DFT results

rhombohedral ordered Mg0.5Cd0.5SnO3 in No. 146 (P = 16 GPa) was studied in MS2, where its electron band mass equals 0.25 mₑ.
Within GLLB-SC, a nanosheet of ordered MoS1.5Se0.5 (under an in-plane biaxial strain of +1%) is found to have an electron band mass of 0.45 mₑ.
Within AM05, tetragonal ordered W0.5Mo0.5O3 in No. 103 (uniaxial ε_[001] = +1.5%, ε⊥ = 0) (remark: doubtful) is found to have an electron band mass of 0.22 mₑ.
Within PBE, In2AlP2As in P3m1 is found to have an electron band mass of 0.07 mₑ.